First-principles data

Formula & Space group & System & Method & Result & observed \\
\hline
cubic Sc3BTl & Pm-3m & - & GGA-PBE & D(E) averaged from about 0.2 eV below to about 0.2 eV above EF 0.902 states/eV per atom & - \\
rhombohedral Hf8O13 & R-3 & - & MACE-MPA-0 (machine-learned potential) & stiffness matrix element C44 46.30 GPa; isotropic Poisson ratio (VRH) 0.399; aggregate compressional wave velocity VP 4.674 km s⁻¹; polycrystalline transverse sound velocity 1.915 km s⁻¹; Debye temperature ΘD from the average sound velocity 265.8 K & - \\
orthorhombic Hf2WTaO8 & Cmmm & - & PET-OMat-S (machine-learned potential) & bulk modulus 213 GPa & - \\
monoclinic Sc3InAlN5 & Cm & - & GGA-PBEsol & polycrystalline transverse sound velocity 5.133 km s⁻¹; Debye temperature ΘD from the average sound velocity 763.3 K & - \\
Na2BiSbO6 & R3 & - & MACE-MPA-0 (machine-learned potential) & minimum optical phonon frequency ω_min at the Γ point (imaginary modes negative) 115.4 1/cm & - \\
orthorhombic Cu2Te & Cmcm & - & r²SCAN & formation enthalpy 0.09 eV per atom & Cu2Te (phase not stated): formation enthalpy -10 kcal/mol, or -0.145 eV/atom (298 K) \\
ScGa2Al3N6 & P3m1 & - & PET-OMat-S (machine-learned potential) & stiffness matrix element C44 74.15 GPa; isotropic Poisson ratio (VRH) 0.272; aggregate compressional wave velocity VP 8.421 km s⁻¹; polycrystalline transverse sound velocity 4.716 km s⁻¹; Debye temperature ΘD from the average sound velocity 689.4 K & - \\
rock-salt NaBr & Fm-3m & -3.6% biaxial strain in the (001) plane & PBE+D3(BJ) & direction-averaged hole mass mh (harmonic mean) 0.910 m_e; E_strain 13.99 meV/atom; average in-plane normal stress (+ tensile, − compressive) -2.686 GPa & - \\